PET-OMAD-S (machine-learned potential) gives Zr3SnC4 (space group P-43m) a formation enthalpy of 0.10 eV per atom. r2SCAN predicts that the neutral point defect O_i in rhombohedral Cs4TiGeCl12 (space group No. 166) (36-atom cell, μ_i = μ_i(pure element)) (remark: doubtful: it includes the strain energy of another functional's geometry) has a formation enthalpy of 0.42 eV.